Calculated properties

B migration in bulk Ir was studied in RPBE (remark: the same calculation in r2SCAN missed its lab check), where its hopping barrier of interstitial B equals 2.26 eV.